DFT results

Compound & Space group & Case & Theory & Remark & Result \\
\hline
the transition state of the gas-phase ligand exchange Ru(CH3)Cp(CO)2 + AlH3 → RuH(CH3)(CO)2 + AlH2Cp & - & singlet path, step 1 of 2 & ωB97X-D3(BJ) & - & Al-C distance (bond that the reaction forms) 2.31 Å; Al-C Mayer bond order (bond that the reaction forms) 0.41 \\
gaseous AlMe3(thf) & - & thf: tetrahydrofuran & PBE0-D3(BJ) & - & Al-C distance (centre to ligand) 1.984 Å; Al-O distance (centre to ligand) 1.991 Å; intrinsic atomic orbital charge on the central Al 1.09 e; Bader charge on the central Al 2.36 e \\
the transition state of the gas-phase ligand exchange Pt(CH2CHCH2)2 + AlCl3 → Pt(CH2CHCH2)Cl + Al(CH2CHCH2)Cl2 & - & singlet path, step 1 of 2 & ωB97X-D3(BJ) & - & Al-C distance (bond that the reaction forms) 2.07 Å; Al-C Mayer bond order (bond that the reaction forms) 0.74 \\
an intermediate of the gas-phase ligand exchange Al(C2H5)3 + BH3 → AlH(C2H5)2 + BH2CH2CH3 & - & singlet, with both the old and the new bonds & ωB97X-D3(BJ) & - & Al-C distance (bond that the reaction breaks) 2.21 Å; Al-C Mayer bond order (bond that the reaction breaks) 0.40; B-H distance (bond that the reaction breaks) 1.29 Å; B-H Mayer bond order (bond that the reaction breaks) 0.54; Al-H distance (bond that the reaction forms) 1.75 Å; Al-H Mayer bond order (bond that the reaction forms) 0.42 \\
gaseous Al(N(CH3)2)(C2H5)2 & - & - & PBE0-D3(BJ) & - & Al-C distance (centre to ligand) 1.966 Å; Al-N distance (centre to ligand) 1.782 Å; intrinsic atomic orbital charge on the central Al 1.11 e; Bader charge on the central Al 2.31 e \\
transition state of the gas-phase ligand exchange Ru(C2H5)Cp(CO)2 + Al(CH3)3 → Ru(CH3)Cp(CO)2 + Al(C2H5)(CH3)2 & - & reaction step 2 of 2 on the singlet potential energy surface & ωB97X-D3(BJ) & - & Al-C distance (bond that the reaction forms) 2.06 Å; Al-C Mayer bond order (bond that the reaction forms) 0.67 \\
gaseous AlMe2Br⁻ & - & doublet, anion of: bromodimethylaluminium & ωB97X-D3(BJ) & - & Al-C distance (center to ligand) 2.002 Å; Al-Br distance 2.424 Å; Br-Al-C angle 106 degrees; C-Al-C angle 112 degrees \\
gaseous AlMe(OtBu)⁺ & - & singlet, cation of: (tert-butoxo)(methyl)aluminium & ωB97X-D3(BJ) & - & Al-C distance (center to ligand) 1.902 Å; Al-O distance 1.596 Å; C-Al-O angle 180 degrees \\
intermediate of the gas-phase ligand exchange Ni(CH2CHCH2)Cp + AlH3 → NiH(CH2CHCH2) + AlH2Cp & - & spin singlet, original and newly formed bonds coexisting & ωB97X-D3(BJ) & - & Al-C distance (bond that the reaction forms) 2.11 Å; Al-C Mayer bond order (bond that the reaction forms) 0.82 \\
gaseous Al(CF3)Cl2 & - & - & PBE0-D3(BJ) & - & Al-C distance (centre to ligand) 2.014 Å; Al-Cl distance (centre to ligand) 2.067 Å; intrinsic atomic orbital charge on the central Al 1.03 e; Bader charge on the central Al 2.36 e \\
Mo & Im-3m & Al-C pair (Al on Mo's site and interstitial C), 108-site supercell & r²SCAN & - & Al-C distance (in the most stable configuration found) 1.90 Å \\
gaseous Al(vinyl)⁻ & - & doublet, anion of: vinylaluminium & ωB97X-D3(BJ) & more diffuse functions might bind the anion more; the ion is at best metastable & Al-C distance (center to ligand) 2.002 Å \\